First-principles data

GdSi on top of ZnSe(110) by r2SCAN with HSE06 band edges (remark: this method failed a lab check: a barrier's change between two contacts on one III–V crystal; this method failed a lab check: a barrier's change between two nitrides or other such compounds on Si or Ge; 4f levels left out) -> Schottky barrier height for electrons 0.663 eV, Schottky barrier height for holes 1.63 eV
P63/mmc Pr(0001) on C2/c Lu2SiO5(11-1) by r2SCAN+rVV10 with HSE06 band edges (remark: this method failed a lab check: a barrier's change between two metals on one substrate; 4f levels left out) -> Schottky barrier height for electrons 1.42 eV, Schottky barrier height for holes 5.09 eV
Cu(111)/Y2GeO5(20-1) Schottky contact, coincidence cell 3 by r2SCAN+rVV10 with HSE06 band edges (remark: this method failed a lab check: a barrier's change between two metals on one substrate) -> Schottky barrier height for electrons 1.96 eV, Schottky barrier height for holes 3.90 eV
TaB2(0001)/Ba3P2O8(01-15) Schottky contact, coincidence cell 2 by r2SCAN+rVV10 with HSE06 band edges (remark: this method failed a lab check: a barrier's change between two metals on one substrate) -> Schottky barrier height for electrons 2.22 eV, Schottky barrier height for holes 4.84 eV
Al(100)/Rb2Se(111) Schottky contact, coincidence cell 2 by r2SCAN+rVV10 with HSE06 band edges (remark: this method failed a lab check: a barrier's change between two metals on one substrate) -> Schottky barrier height for electrons 2.21 eV, Schottky barrier height for holes 0.416 eV
Ir(111)/BaMg2Sb2(10-11) Schottky contact, coincidence cell 2 by r2SCAN+rVV10 with HSE06 band edges (remark: this method failed a lab check: a barrier's change between two metals on one substrate) -> Schottky barrier height for electrons 0.354 eV, Schottky barrier height for holes 0.812 eV
Ag(110)/cubic GeTe(110) Schottky contact, coincidence cell 4 by r2SCAN+rVV10 with HSE06 band edges (remark: this method failed a lab check: a barrier's change between two metals on one substrate) -> Schottky barrier height for electrons 0.311 eV, Schottky barrier height for holes -0.0290 eV
Fm-3m YH2(110) on I-42d AgInTe2(110) by r2SCAN+rVV10 with HSE06 band edges (remark: this method failed a lab check: a barrier's change between two metals on one substrate) -> Schottky barrier height for electrons -0.166 eV, Schottky barrier height for holes 0.963 eV